| Crystal | Symmetry | Functional | ρλ along the c-axis [10⁻¹⁶ Ω m²] |
|---|---|---|---|
| TiNi3Cu2 | P4/mmm | r2SCAN | 27.55 |